Calculations on SOCl2 adsorption on OH- and H-covered Si(100)-2×1, one OH and one H per dimer, all OH on the same side of the row (undissociated, 0.85 molecules/nm²) with r2SCAN+rVV10 (remark: at best metastable, as a reacted form is lower in r2SCAN+rVV10) yield a deformation energy of the surface of 0.09 eV, a ΔE_def of the adsorbate of 0.01 eV, an E_int between the deformed adsorbate and surface of -0.63 eV, a non-local dispersion part of the adsorption energy of -0.25 eV, an adsorption ΔZPE of 0.02 eV and a highest harmonic wavenumber of the adsorbate of 1216 cm⁻¹.
With r2SCAN+rVV10, we obtain for Mo(CO)6 adsorbed on bare α-quartz SiO2(0001), closed by siloxane bridges (coverage 0.70 per nm², intact) a deformation energy of the surface of 0.00 eV, a ΔE_def of the adsorbate of 0.01 eV, an E_int between the deformed adsorbate and surface of -0.38 eV and a non-local dispersion part of the adsorption energy of -0.32 eV.
Calculations on Mo(NtBu)2(NMe2)2 adsorbed on TiN(111), with a full layer of NH in the places of the next N (undissociated, 0.68 molecules/nm²) with r2SCAN+rVV10 (remark: an idealized termination) yield a deformation energy of the surface of 0.04 eV, a ΔE_def of the adsorbate of 0.08 eV, an E_int between the deformed adsorbate and surface of -1.07 eV and a non-local dispersion part of the adsorption energy of -0.82 eV.
Calculations on MoO2Cl2 adsorbed on clean cubic TaN(100) (distorted) (undissociated, 0.65 molecules/nm²) with r2SCAN+rVV10 (remark: the thin slab distorts; the surface is metastable, as it has a lower form) yield a deformation energy of the surface of 2.45 eV, a ΔE_def of the adsorbate of 6.85 eV, an E_int between the deformed adsorbate and surface of -16.05 eV, a non-local dispersion part of the adsorption energy of -0.64 eV, an adsorption ΔZPE of 0.04 eV and a highest harmonic wavenumber of the adsorbate of 725 cm⁻¹.
With r2SCAN+rVV10, we obtain for O3 adsorbed on amorphous Si3N4 with 4.3 NH2 and 4.3 NH per nm² (coverage 0.86 per nm², intact) (remark: one small patch, and a learned potential made the glass; the surface is metastable, as it has a lower form; at best metastable, as a reacted form is lower in r2SCAN+rVV10) a deformation energy of the surface of 1.75 eV, a ΔE_def of the adsorbate of 1.64 eV, an E_int between the deformed adsorbate and surface of -4.83 eV, a non-local dispersion part of the adsorption energy of -0.22 eV, an adsorption ΔZPE of 0.07 eV and a highest harmonic wavenumber of the adsorbate of 968 cm⁻¹.
Calculations on BCl3 on an a-InGaZnO4 surface with an OH density of 6.9 nm⁻² (undissociated, 0.86 molecules/nm²) with r2SCAN+rVV10 (remark: one small patch, and a learned potential made the glass; the surface is metastable, as it has a lower form; a bond of the surface opens) yield a deformation energy of the surface of 2.25 eV, a ΔE_def of the adsorbate of 2.36 eV, an E_int between the deformed adsorbate and surface of -7.03 eV, a non-local dispersion part of the adsorption energy of -0.50 eV, an adsorption ΔZPE of 0.03 eV and a highest harmonic wavenumber of the adsorbate of 1196 cm⁻¹.
Calculations on NF3 adsorbed on bare monoclinic ZrO2(-111) (coverage 0.75 per nm², intact) with r2SCAN+rVV10 (remark: at best metastable, as a reacted form is lower in r2SCAN+rVV10) yield a deformation energy of the surface of 0.02 eV, a ΔE_def of the adsorbate of 0.01 eV, an E_int between the deformed adsorbate and surface of -0.51 eV, a non-local dispersion part of the adsorption energy of -0.22 eV, an adsorption ΔZPE of 0.04 eV and a highest harmonic wavenumber of the adsorbate of 1065 cm⁻¹.
With r2SCAN+rVV10, we obtain for HNEtMe adsorbed on bare Ru(0001) (coverage 0.99 per nm², intact) a deformation energy of the surface of 0.06 eV, a ΔE_def of the adsorbate of 0.11 eV, an E_int between the deformed adsorbate and surface of -1.80 eV and a non-local dispersion part of the adsorption energy of -0.50 eV.
Calculations on [Al(NMe2)3]2 adsorbed on hydroxylated α-Al2O3(0001), with 15.3 bridging OH per nm² (undissociated, 0.73 molecules/nm²) with r2SCAN+rVV10 yield a deformation energy of the surface of 0.03 eV, a ΔE_def of the adsorbate of 0.07 eV, an E_int between the deformed adsorbate and surface of -1.09 eV and a non-local dispersion part of the adsorption energy of -0.71 eV.
Calculations on enol acetylacetone adsorbed on clean Cu(100) (undissociated, 0.99 molecules/nm²) with r2SCAN+rVV10 yield a deformation energy of the surface of 0.15 eV, a ΔE_def of the adsorbate of 1.42 eV, an E_int between the deformed adsorbate and surface of -2.51 eV and a non-local dispersion part of the adsorption energy of -0.62 eV.
Calculations on SiF4 on an initially clean (100) surface of Si0.5Ge0.5 with tilted (buckled) dimers in a p(2×2) arrangement (undissociated, 0.82 molecules/nm²) with r2SCAN+rVV10 (remark: one random arrangement of the alloy; at best metastable, as a reacted form is lower in r2SCAN+rVV10) yield a deformation energy of the surface of 0.00 eV, a ΔE_def of the adsorbate of 0.00 eV, an E_int between the deformed adsorbate and surface of -0.32 eV, a non-local dispersion part of the adsorption energy of -0.17 eV, an adsorption ΔZPE of 0.01 eV and a highest harmonic wavenumber of the adsorbate of 1020 cm⁻¹.
Calculations on CH2 adsorbed on the clean anatase TiO2(101) surface (undissociated, 0.86 molecules/nm²) with r2SCAN+rVV10 yield a deformation energy of the surface of 0.89 eV, a ΔE_def of the adsorbate of 0.13 eV, an E_int between the deformed adsorbate and surface of -3.95 eV, a non-local dispersion part of the adsorption energy of -0.13 eV, an adsorption ΔZPE of 0.26 eV and a highest harmonic wavenumber of the adsorbate of 3150 cm⁻¹.
Calculations on EtOH adsorbed on bare MgO(100) (undissociated, 0.71 molecules/nm²) with r2SCAN+rVV10 yield a deformation energy of the surface of 0.10 eV, a ΔE_def of the adsorbate of 0.04 eV, an E_int between the deformed adsorbate and surface of -0.93 eV and a non-local dispersion part of the adsorption energy of -0.20 eV.
Calculations on MeOH adsorbed on fluorinated wurtzite ZnO(10-10), with 11.9 F per nm² (coverage 0.75 per nm², intact) with r2SCAN+rVV10 (remark: the surface is metastable, as it has a lower form) yield a deformation energy of the surface of 0.51 eV, a ΔE_def of the adsorbate of 0.07 eV, an E_int between the deformed adsorbate and surface of -1.63 eV, a non-local dispersion part of the adsorption energy of -0.19 eV, an adsorption ΔZPE of 0.07 eV and a highest harmonic wavenumber of the adsorbate of 3143 cm⁻¹.
With r2SCAN+rVV10, we obtain for CH2 adsorbed on bare TiSi2(001), Strukturbericht type C54 (undissociated, 0.64 molecules/nm²) (remark: the thin slab distorts; the surface is metastable, as it has a lower form) a deformation energy of the surface of 0.21 eV, a ΔE_def of the adsorbate of 0.51 eV, an E_int between the deformed adsorbate and surface of -5.26 eV, a non-local dispersion part of the adsorption energy of -0.14 eV, an adsorption ΔZPE of 0.17 eV and a highest harmonic wavenumber of the adsorbate of 2894 cm⁻¹.
Calculations on tricarbonyl(2,3-dimethylbutadiene)ruthenium adsorbed on Mo(110), with half a layer of O in threefold hollows (2×1) (undissociated, 0.89 molecules/nm²) with r2SCAN+rVV10 (remark: at best metastable, as a reacted form is lower in r2SCAN+rVV10) yield a deformation energy of the surface of 0.64 eV, a ΔE_def of the adsorbate of 3.52 eV, an E_int between the deformed adsorbate and surface of -5.83 eV and a non-local dispersion part of the adsorption energy of -1.13 eV.
Calculations on an otherwise bare In0.5Ga0.5As(110) slab with adsorbed GaMe3 (undissociated, 0.69 molecules/nm²) with r2SCAN+rVV10 (remark: the alloy is an ordered stand-in; at best metastable, as a reacted form is lower in r2SCAN+rVV10) yield a deformation energy of the surface of 0.17 eV, a ΔE_def of the adsorbate of 0.51 eV, an E_int between the deformed adsorbate and surface of -1.74 eV and a non-local dispersion part of the adsorption energy of -0.35 eV.
Calculations on SiMe3(NMe2) adsorbed on fluorinated monoclinic HfO2(001), with 7.6 bridging F per nm² (coverage 0.95 per nm², intact) with r2SCAN+rVV10 (remark: one of several forms of this termination; the surface is metastable, as it has a lower form) yield a deformation energy of the surface of 0.42 eV, a ΔE_def of the adsorbate of 0.36 eV, an E_int between the deformed adsorbate and surface of -2.09 eV and a non-local dispersion part of the adsorption energy of -0.57 eV.
Calculations on GeH4 on an initially clean (111) surface of CoSi2, topmost layers Si-Co-Si (undissociated, 0.91 molecules/nm²) with r2SCAN+rVV10 (remark: at best metastable, as a reacted form is lower in r2SCAN+rVV10) yield a deformation energy of the surface of 0.00 eV, a ΔE_def of the adsorbate of 0.00 eV, an E_int between the deformed adsorbate and surface of -0.21 eV, a non-local dispersion part of the adsorption energy of -0.15 eV, an adsorption ΔZPE of 0.02 eV and a highest harmonic wavenumber of the adsorbate of 2158 cm⁻¹.
With r2SCAN+rVV10, we obtain for CF2/Ir(111), clean surface (undissociated, 0.98 molecules/nm²) a deformation energy of the surface of 0.24 eV, a ΔE_def of the adsorbate of 0.11 eV, an E_int between the deformed adsorbate and surface of -3.31 eV, a non-local dispersion part of the adsorption energy of -0.25 eV, an adsorption ΔZPE of 0.07 eV and a highest harmonic wavenumber of the adsorbate of 1042 cm⁻¹.
With r2SCAN+rVV10, we obtain for C2H6 adsorbed on Ge(100)-(2×1), with one Cl on each dimer atom (coverage 0.78 per nm², intact) a deformation energy of the surface of 0.00 eV, a ΔE_def of the adsorbate of 0.00 eV, an E_int between the deformed adsorbate and surface of -0.17 eV and a non-local dispersion part of the adsorption energy of -0.11 eV.
Calculations on AlCl3/Ni(100), clean surface (undissociated, 1.04 molecules/nm²) with r2SCAN+rVV10 (remark: at best metastable, as a reacted form is lower in r2SCAN+rVV10) yield a deformation energy of the surface of 0.22 eV, a ΔE_def of the adsorbate of 1.81 eV, an E_int between the deformed adsorbate and surface of -4.71 eV, a non-local dispersion part of the adsorption energy of -0.50 eV, an adsorption ΔZPE of 0.00 eV and a highest harmonic wavenumber of the adsorbate of 548 cm⁻¹.
Calculations on MeSO3H adsorbed on bare Co(0001) (undissociated, 1.19 molecules/nm²) with r2SCAN+rVV10 (remark: at best metastable, as a reacted form is lower in r2SCAN+rVV10) yield a deformation energy of the surface of 0.10 eV, a ΔE_def of the adsorbate of 0.13 eV, an E_int between the deformed adsorbate and surface of -1.08 eV and a non-local dispersion part of the adsorption energy of -0.34 eV.
Calculations on CO/Ta(110), clean surface (undissociated, 0.81 molecules/nm²) with r2SCAN+rVV10 yield a deformation energy of the surface of 0.20 eV, a ΔE_def of the adsorbate of 1.94 eV, an E_int between the deformed adsorbate and surface of -5.51 eV, a non-local dispersion part of the adsorption energy of -0.20 eV, an adsorption ΔZPE of 0.06 eV and a highest harmonic wavenumber of the adsorbate of 1098 cm⁻¹.